{"formula": "WSi₂", "sg": "I4/mmm, tetragonal", "case": "free-standing 2.27 nm thick (110) film, 10 atomic layers, 300 K, current along [1-1-1]", "xc": "RPBE on rescaled r2SCAN geometries", "remark": "not checked against measurements", "ballistic conductance per width [G₀/nm]": 8.86, "ballistic conductance per cross-sectional area [×10¹⁵ S/m²]": 0.299, "ratio to the bulk's ballistic conductance per area": 1.88, "ratio to the bulk's conductivity (at the same constant relaxation time)": 0.941}
{"formula": "elementary step MoO₂Cl₂* → MoO₂Cl* + Cl* on C₂H₅-covered Mo(110) with 3.6 preadsorbed C₂H₅ per nm²", "case": "1.12 nm² cell", "xc": "harmonic transition-state theory on RPBE//rev-vdW-DF2", "remark": "no saddle, and the path may rise further; may be too fast, as any rise to the separated fragments isn't counted", "log10 of the reaction probability per collision from the gas (300 °C, if the layer doesn't block it)": 0.0}
{"formula": "amorphous Ta₂O₅ with 4.7 OH/nm²", "case": "3-hexyne adsorbed, 1.27 nm² cell, gas at 10 Pa", "xc": "transition-state theory on HSE06-D3(BJ)//r2SCAN+rVV10", "remark": "not checked against measurements; one patch of a glass that a learned potential made; the slab has a lower form", "log10 of the equilibrium fractional coverage by the intact molecule, ignoring reactions (250 °C)": -2.9}
{"formula": "ordered Hf₀.₅Zr₀.₅O₂", "sg": "Pc, monoclinic", "case": "Ti(Hf), polar orthorhombic phase, Hf and Zr in alternate (001) planes, charge -1, spin 1/2, about C1 symmetry, nucleus: Ti with 7 O at 2.03 to 2.42 Å, part of the defect and with the most spin", "xc": "HSE06", "remark": "transition-metal guests' couplings missed their lab check; much of the isotropic part may be the PAW potential's error; the orbital term is left out, and may be large", "isotropic ⁴⁷Ti hyperfine coupling a [MHz]": 44.3}
{"formula": "tetragonal (P42/nmc) HfO2 with Yb on 18.8% of the cation sites and compensating vacancies on 4.69% of the O sites", "case": "stress-free, one quasi-random Hf26Yb6O61 cell", "xc": "r2SCAN+rVV10", "remark": "the tetragonal cell is distorted, and is tetragonal only on average; nearer to cubic than to tetragonal", "mean Born effective charge of Yb [e]": 3.88, "mean Born effective charge of Hf [e]": 5.19, "mean Born effective charge of O [e]": -2.59}
{"formula": "Pd₂Al₃", "sg": "P-3m1, trigonal", "case": "Pdᵢ", "xc": "RPBE + defect scattering theory", "remark": "not checked against measurements", "residual resistivity in the dilute limit (averaged over directions) [μΩ cm per at.%]": 6.32}
{"formula": "NbAl₃", "sg": "I4/mmm, tetragonal", "case": "neutral V(Nb), removed Nb referred to the pure element", "xc": "PBEsol on rescaled r2SCAN geometries", "remark": "not checked against measurements", "defect formation energy [eV]": 2.5}
{"formula": "bare MgO(100)", "case": "O atom (bonded to Mo, and to Mg of the surface; O-Mo 1.71 Å, O-surface Mg 2.18 Å) of intact adsorbed MoO2Cl2, coverage 0.71 per nm²", "xc": "r2SCAN ΔSCF on r2SCAN+rVV10 geometries", "remark": "not checked against measurements; a bond of the surface opens", "initial-state part of the O 1s shift (relative to O bonded to Mo in gaseous MoO2Cl2) [eV]": -1.32}
{"formula": "gaseous SnMe2F2", "case": "name: difluorodimethyltin", "xc": "ωB97X-D3(BJ)", "Hirshfeld charge on the Sn atom [e]": 0.71, "Hirshfeld charge on each methyl ligand [e]": -0.04, "Hirshfeld charge on each F atom [e]": -0.31}
{"formula": "Ag", "sg": "Fm-3m, cubic", "case": "free-standing 1.74 nm thick (110) film, 12 atomic layers", "xc": "RPBE on rescaled r2SCAN geometries", "remark": "not checked against measurements", "excess energy over the bulk crystal (0 K) [eV/atom]": 0.085, "excess energy per nominal surface area (0 K) [J/m²]": 0.66}
{"formula": "wurtzite BeO", "case": "P(Be)", "xc": "G0W0 from r2SCAN + r2SCAN relaxation energies", "remark": "the host's gap may be too narrow; not converged with the cell's size; not checked against measurements", "transition level above valence band (+1/0) [eV]": 6.65, "transition level above valence band (0/-1) [eV]": 6.70, "transition level above valence band (-1/-2) [eV]": 7.83}
{"formula": "aqueous cleavage of the Hf-O bond of Hf(OH)3-OTi(OH)3 (a cluster model of doped or mixed HfO2) by HF with H3O⁺", "case": "3 further explicit waters, etchant at 1 mol/L, its parts already together, a path on which the metal first binds the new group", "xc": "ωB97M-V/C-PCM//B3LYP-D4", "remark": "this method missed its lab check; rough, as its top isn't a saddle; the metal has fewer neighbors than in many solids, so may react far more easily than its film; the metal may hold too few waters; ωB97M-V's barriers on metals are below measured ones; forms with a further bridge, which can be much lower, were left out", "Gibbs energy barrier at 25 °C (largest rise from the reactants or any minimum reached first) [kJ/mol]": 90.6, "log10 of the Eyring rate per bond in s⁻¹ (25 °C, 1 mol/L of preassociated etchant)": -3.1}
{"formula": "reaction H2* → 2 H* on Ru(0001) precovered with 1.3 dmpd per nm²", "case": "1.59 nm² cell, dmpd: 2,4-dimethylpentadienyl", "xc": "harmonic transition-state theory on r2SCAN+rVV10//rev-vdW-DF2", "remark": "the same calculation in rev-vdW-DF2 missed its lab check on clean surfaces' barriers", "log10 of the forward rate constant in s⁻¹ (200 °C)": 12.5, "log10 of the forward rate constant in s⁻¹ (300 °C)": 12.6, "log10 of the forward rate constant in s⁻¹ (400 °C)": 12.7, "log10 of the backward rate constant in s⁻¹ (300 °C, per site at unit coverages)": 7.6, "log10 of the reaction probability per collision from the gas (300 °C, if the layer doesn't block it)": 0.0}
{"formula": "gas-phase dissociative ionization e⁻ + SnMe2Br2 → SnMe2Br⁺ + Br + 2 e⁻", "xc": "B2GP-PLYP-D3(BJ)//ωB97X-D3(BJ)", "remark": "not checked against measurements", "thermochemical threshold energy at 0 K [eV]": 10.35}
{"formula": "zinc-blende SiGe", "sg": "F-43m", "case": "interstitial Co, an ordered alloy, net spin 2 μB at charge +1 and 3 μB at charge 0", "xc": "DD-r2SCAN", "remark": "such barriers missed their lab check, and real ones can be far lower", "classical capture barrier from the configuration-coordinate curves (electron capture at charge +1) [eV]": 1.00, "Marcus capture barrier (electron capture at charge +1) [eV]": 0.48}
{"formula": "Mg_Ru at the Σ3 (112)[1-10] STGB in CsCl-type RuAl", "case": "most stable site, one solute atom per 0.87 nm²", "xc": "r²SCAN", "remark": "the host has moments that may be an artifact", "shortest Mg-Ru distance from the solute [Å]": 2.59, "shortest Mg-Al distance from the solute [Å]": 2.65, "Bader charge of the Mg solute [e]": 1.57, "Voronoi volume of the Mg solute [Å³]": 14.8}
{"formula": "gas-phase dissociation TiCp(OMe)2 → Ti(OMe)2 + Cp", "xc": "r2SCAN-D4//ωB97X-D3(BJ)", "remark": "not checked against measurements", "bond dissociation energy at 0 K [eV]": 4.00}
{"formula": "gas-phase dissociative electron attachment e⁻ + SiCl4(NHMe2) → SiCl4⁻ + HNMe2", "xc": "ωB97M-V//ωB97X-D3(BJ)", "remark": "not checked against measurements", "thermochemical threshold energy at 0 K [eV]": -0.48}
{"formula": "reactant-side complex (gas-phase oxidative addition, RhCl₃ + HI → RhHCl₃I)", "case": "singlet", "xc": "r2SCAN-D4//ωB97X-D3(BJ)", "remark": "not checked against measurements; a ground state's spin is unsure", "enthalpy at 298 K relative to the separated reactants [kJ/mol]": -53.9}
{"formula": "H₃PO₄-mediated Si–O bond scission in the SiO₂ model cluster Si(OSiH₃)₂(OH)-OH in water", "case": "3 further explicit waters, etchant at 1 mol/L, associative path", "xc": "r2SCAN-D4/SMD//B3LYP-D4", "remark": "this method missed its lab check", "Gibbs energy of the reactant complex relative to the separated reactants (25 °C) [kJ/mol]": 7.8, "Gibbs energy of the first transition state relative to the separated reactants (Si-O forms, 25 °C) [kJ/mol]": 46.4, "Gibbs energy of the first intermediate relative to the separated reactants (adduct, 25 °C) [kJ/mol]": 37.1, "Gibbs energy of the second intermediate relative to the separated reactants (adduct, 25 °C) [kJ/mol]": 56.0, "Gibbs energy of the third transition state relative to the separated reactants (Si-O breaks, 25 °C) [kJ/mol]": 60.7, "Gibbs energy of the product complex relative to the separated reactants (25 °C) [kJ/mol]": 11.7}
{"formula": "ZnO (wurtzite, P6_3mc)", "case": "stress-free, uniform polarization reversal through the layered hexagonal structure", "xc": "r2SCAN+rVV10", "spontaneous polarization (half the charge switched along c) [μC/cm²]": 85.4, "mean travel of the anions relative to the cations [Å]": 1.251, "effective charge of an anion over its travel [e]": -2.00}
{"formula": "gaseous MoCl2(OiPr)3", "xc": "ωB97M-V//PBE0-D3(BJ)", "ground-state spin multiplicity": 2}
{"formula": "non-crystalline In–Ga–Zn oxide with [In]:[Ga]:[Zn] = 1:2:1", "case": "O atom (bonded to 1 In and 2 Ga; 2.96 Å from the defect) at an O vacancy (charge +2; the missing O was bonded to 1 In and 2 Ga; nearest metals In at 1.8 Å, Ga at 2.1 Å, Ga at 2.9 Å, Zn at 3.2 Å and Ga at 3.3 Å)", "xc": "r²SCAN", "remark": "not checked against measurements; a learned potential made the glass; without the cell's charged background, about 0.2 eV higher per unit of positive charge; with the core hole its sign may differ", "initial-state O 1s binding-energy shift (relative to its element's mean in the defect-free film) [eV]": 0.08, "initial-state O 1s binding-energy shift (relative to the same atom without the defect) [eV]": 0.14}
{"formula": "LuSi", "sg": "Cmcm", "case": "interstitial Lu, in an open site, not as a dumbbell, lowest such form found", "xc": "r2SCAN + dilute-defect thermodynamics", "remark": "not checked against measurements", "effective (Arrhenius) formation energy at 300 °C (stoichiometric crystal) [eV]": 6.78, "effective (Arrhenius) formation energy at 300 °C (0.2 at.% excess Lu) [eV]": 4.67, "effective (Arrhenius) formation energy at 300 °C (0.2 at.% excess Si) [eV]": 8.23}